DFT results

N12 predicts that Co3Ni in Pm-3m, cubic has an atomic volume of 10.4 Å3/atom.
GAM predicts that Co3Fe2Pt in P4mm, tetragonal has an atomic volume of 12.5 Å3/atom.
MACE-MPA-0 (machine-learned potential) gives As2Au4Sr in R-3m, rhombohedral an atomic volume of 21.5 Å3/atom.
r²SCAN gives Zn3CdO2Se2 in C2 an atomic volume of 17.5 Å3/atom.
r²SCAN gives CdSnTe2 in R-3m, rhombohedral an atomic volume of 30.1 Å3/atom.
PBEsol gives PtRuZnZr in F-43m, cubic an atomic volume of 15.5 Å3/atom.
PET-OMAD-S (machine-learned potential) gives Ga2AlPAs2 in Cm an atomic volume of 21.9 Å3/atom.
PET-OMat-S (machine-learned potential) gives Ba2Br2MgS2 in I4/mmm, tetragonal an atomic volume of 30.1 Å3/atom.
r²SCAN predicts that Pt3GeSi2 in C222 (remark: doubtful) has an atomic volume of 16.0 Å3/atom.
LDA predicts that Cd2Fe3Si in R-3m, rhombohedral (biaxially strained by +1.6% in the (0001) plane) has an atomic volume of 13.6 Å3/atom.
Stillinger-Weber (force field) predicts that HgZnSe2 in P63mc has an atomic volume of 25.3 Å3/atom.
r²SCAN gives BeSSe4Zn4 in R3m, rhombohedral an atomic volume of 21.0 Å3/atom.